Calculated properties

Crystal, Case, Theory, Remark, Result
m-ZrO2, "silver substitutional on zirconium (Ag_Zr), net charge -1 e", DFT-r2SCAN, such values missed their lab check, O 1s binding energy shift relative to defect-free bulk in the initial-state approximation (single atom 3.1 Å from the defect centre) -0.06 eV; O 1s binding energy shift relative to defect-free bulk in the initial-state approximation (single atom 3.2 Å from the defect centre) -0.10 eV
"unsupported MgO(110) film (NaCl structure, Fm-3m, 10 cation layers)", "2×2 lateral supercell (A = 50 Å²), top and bottom surfaces each carrying 5 H2O", r2SCAN+rVV10, not checked against measurements, "percentage change from bulk in the separation of cation layers 1 and 2 (labelled from the surface inwards, mean of upper and lower faces) 4.9 %; percentage change from bulk in the separation of cation layers 2 and 3 (labelled from the surface inwards, mean of upper and lower faces) -1.9 %; percentage change from bulk in the separation of cation layers 3 and 4 (labelled from the surface inwards, mean of upper and lower faces) 0.8 %; percentage change from bulk in the separation of cation layers 4 and 5 (labelled from the surface inwards, mean of upper and lower faces) -0.3 %; percentage change from bulk in the separation of cation layers 5 and 6 (labelled from the surface inwards, mean of upper and lower faces) 0.3 %"